First-principles data

[HSE12s] ScZnIn in F-43m: c44 = 51.83 GPa, Voigt-Reuss-Hill Poisson ratio ν_VRH = 0.226, longitudinal wave velocity of the polycrystalline aggregate = 4.782 km/s, isotropic aggregate V_S = 2.845 km/s, θ_D from the mean sound velocity = 336.0 K